formula, space group, system, theory, remark, ionisation energy [eV], experimental value
WO₂Cl₂, "Cc, no. 9", "isolated sheet, N = 3 layers", r2SCAN+rVV10, -, 8.3, -
Ga₄SiO₈(110) slab, "C2/m, no. 12", slab thickness = 8.5 Å, PBEsol+D3(BJ), -, 7.3, -
CoFCl, "P2₁/m, no. 11", "isolated sheet, 1 monolayer", r²SCAN, -, 6.6, -
NaBi3O4Br2, Amm2, "(110) surface, 3.9 Å film", HISS, -, 6.7, -
CaTiF₆(001) slab, "Fm3̄m, no. 225", slab thickness = 12.3 Å, r²SCAN, -, 9.7, -
ordered Cd₀.₂Hg₀.₈S₀.₂Se₀.₈(100) slab, "Imm2, no. 44", slab thickness = 8.6 Å, GGA-PBEsol, -, 5.4, -
Mg₃N₂(101̄0) slab, "P6₃/mmc, no. 194", slab thickness = 6.0 Å, TASK, -, 2.8, -
ordered BiSbS₁.₅Se₁.₅, "Pmc2₁, no. 26", "isolated sheet, 1 monolayer", HISS, doubtful, 6.2, -
ordered Sn₀.₈Ge₀.₂Se(110) slab, "I4, no. 79", slab thickness = 13.1 Å, LDA, -, 4.5, -
Hg3ZnTe4, R3m, "(11-20) surface, 6.8 Å film", r²SCAN, -, 5.2, -
Ge4SSe3, -, "B substituting for Ge (site 3 of 4) in a sheet, 1 in 16", HISS, -, 3.6, -
BeZnSe₂(010) slab, "Pmc2₁, no. 26", slab thickness = 19.8 Å, r2SCAN+D3(BJ), -, 5.9, -
BeZnSn2As4, I-42m, "(100) surface, 14.4 Å film", HSE, -, 4.6, -
GaAlSe₃(112̄0) slab, "R3c, no. 161", slab thickness = 12.9 Å, GGA-PBEsol, "doubtful: the cells may differ in a second way, such as a distortion that only some of them made, so their differences needn't come from the stated change", 6.1, -
inverse perovskite Ba₃GeO(001) slab, "Pnma, no. 62", slab thickness = 3.7 Å, r2SCAN+D3(BJ), -, 2.1, -
Nb₃TeCl₇, -, isolated sheet, HSE12, doubtful, 6.3, -
ScAsTe(100) slab, "P4/nmm, no. 129", slab thickness = 3.9 Å, HSE12s+SOC, doubtful: this k-mesh is coarse for a metal, 5.5, -
ScInSe2, R3m, "(11-20) surface, 9.6 Å film", GGA-PBEsol, -, 4.8, -
BiSeBr, P3m1, "sheet, 1 layer", LDA, doubtful, 6.3, -
CdF₂(110) slab, "P4₂/mnm, no. 136", slab thickness = 7.2 Å, GGA-PBEsol, -, 8.2, "CdF2 (Fm-3m): ionisation energy 11.7 eV (photoemission threshold, UPS)"
HfAuN, I4/mmm, "(100) surface, 3.9 Å film", HSE, doubtful: this k-mesh is coarse for a metal, 5.0, -
ScIn2AlN4, I-4, "(100) surface, 9.6 Å film", r²SCAN, -, 5.4, -
ZnMoN₂(112̄0) slab, "P6₃/mmc, no. 194", slab thickness = 5.8 Å, HSE, -, 4.2, -
TaWReS₆, -, isolated sheet, GGA-PBEsol, -, 5.7, -
ordered AlP₀.₄Sb₀.₆(112̄0) slab, "R3m, no. 160", slab thickness = 4.2 Å, r²SCAN, -, 5.7, -
InMnVF₆(112̄0) slab, "P312, no. 149", slab thickness = 8.2 Å, HSE, -, 6.4, -
Ba4PbAt4, C2/m, "(001) surface, 10.6 Å film", r²SCAN, -, 3.3, -
Ca₂SiO₄(001) slab, "C2/c, no. 15", slab thickness = 8.9 Å, GGA-PBEsol, -, 6.5, -
ordered In₀.₅Ga₀.₅Sb(110) slab, "Pmc2₁, no. 26", slab thickness = 11.6 Å, MS0, -, 4.6, -
InSbSe, Pm, "sheet, 1 layer", PBEsol+D3, doubtful, 5.2, -
Zn₂NBr(100) slab, "Pna2₁, no. 33", slab thickness = 6.2 Å, HSE, -, 6.3, -
Al2O3, P21/c, "(010) surface, 12.0 Å film", WC, -, 7.3, -